DFT results

PBE0-D3(BJ)//ωB97X-D3(BJ) run on the gas-phase dissociative ionization e⁻ + MoH2Cl → MoH2⁺ (rearranged) + Cl + 2 e⁻ (remark: not checked against measurements) finished: minimum energy thermochemically required for the reaction at 0 K = 11.03 eV
ωB97M-V//r2SCAN+rVV10 run on SiOCH model surface of methylated a-SiO2 (2.8 Si-CH3/nm², 1.4 OH/nm²), reaction O-H* + Ru(tmm)(CO)3 → O-Ru(CO)3(tmm·H)* (Ru(tmm)(CO)3 = tricarbonyl(trimethylenemethane)ruthenium) at a full inhibitor layer of butyl(dimethylamino)dimethylsilane (bound by SiMe2(nBu)(NMe2) + H* → SiC6H15* + C2H7N; 0.7 per nm²), surface cell area 1.45 nm² (remark: not checked against measurements; one patch of a glass that a learned potential made; the slab may have a lower form) finished: ΔE_rxn (separated reactants → adsorbed products) = -0.07 eV
r2SCAN meta-GGA run on nickel monosilicide (Pnma), Co atom occupying a Ni lattice site finished: net Bader charge of cobalt = -0.60 e, atomic magnetic moment of cobalt = 0.0 μ_B, Ω_rel = -1.1 Å^3, closest Co-Si contact = 2.24 Å, closest Co-Ni contact = 2.64 Å
DFT-LDA run on rutile-structured TiO2 with 2 gallium substituted for titanium and 1 missing oxygen atom per 8 formula units, lowest-energy configuration found, (101) film coherently strained to MoO2, space group P1, ideal rutile axes (remark: the same calculation in PBEsol on the r2SCAN+rVV10 structure missed its lab check; for one orientation of the dopants) finished: ε_∞ along a = 5.56, relative permittivity at optical frequencies for E ∥ b = 5.97, high-frequency dielectric constant along c = 6.84
PBEsol + Boltzmann transport run on D022-TiGa3 (remark: the same calculation in r2SCAN missed its lab check) finished: ρ_a(295 K), phonon-limited = 11.1 μΩ cm, c-axis phonon-limited resistivity at 295 K = 12.4 μΩ cm, orientationally averaged phonon-limited resistivity at 295 K = 11.5 μΩ cm
ωB97M-V//r2SCAN+rVV10 run on α-AlF3(01-12) + 1 AlF3, reaction Al(NMe2)2* + F* → AlF(NMe2)2(g) at the added Al atom (originally bonded to 5 F), 1.92 nm² supercell (remark: not checked against measurements) finished: desorption energy of the volatile etch product = 4.25 eV
DFT (PBEsol) run on zinc blende AlN co-doped with 12.5% Zn and 12.5% Zr on the cation sites, fully relaxed Al36Zn6Zr6N48 supercell, one special quasi-random structure (remark: not checked against measurements) finished: a lattice parameter = 4.473 Å
CCSD(T)//ωB97X-D3(BJ) run on gaseous GaMe2(O2CH), name: (formato)dimethylgallium (remark: not checked against measurements) finished: vertical IE = 10.26 eV, adiabatic ionization potential = 9.29 eV, adiabatic electron affinity (AEA) for forming the rearranged anion = 0.03 eV, E(neutral) − E(anion) at the rearranged anion geometry = 1.81 eV